Simulation summary

HSE06+SOC gives holes in AuCl (I41/amd) a Seebeck coefficient at 300 K and a carrier concentration of 1e+18 cm⁻³ of 425 μV/K, a Seebeck coefficient at 300 K and a carrier concentration of 1e+19 cm⁻³ of 235 μV/K, a Seebeck coefficient at 300 K and a carrier concentration of 1e+20 cm⁻³ of 90 μV/K and a Seebeck coefficient at 300 K and a carrier concentration of 1e+21 cm⁻³ of 35 μV/K.
r2SCAN+rVV10 predicts that Li2C6H4O8S2·2H2O (P-1) has a pressure coefficient dω/dp of the highest optical phonon of -20.9 cm-1/GPa, a mode Grüneisen parameter γ(ω_max) of -0.15, a lowest mode Grüneisen parameter γi, excluding modes below 50 cm-1 of -0.54 and an elastic bulk modulus of 25 GPa.
HSE06+SOC gives electrons in the conduction band of tetragonal MgAs₄ (P4₁2₁2) a peak τ-scaled power factor σS²/τ at 300 K of 8.3 ×10¹⁰ W/(m K² s), a peak τ-scaled power factor σS²/τ at 600 K of 21 ×10¹⁰ W/(m K² s) and a peak τ-scaled power factor σS²/τ at 900 K of 41 ×10¹⁰ W/(m K² s).
DFT (r2SCAN) predicts that KNa3WO5 (C2/m) has a mean vibrational wavenumber of the K sublattice of 126 cm⁻¹, a mean vibrational wavenumber of the Na sublattice of 220 cm⁻¹, a mean vibrational wavenumber of the W sublattice of 194 cm⁻¹ and a mean vibrational wavenumber of the O sublattice of 431 cm⁻¹.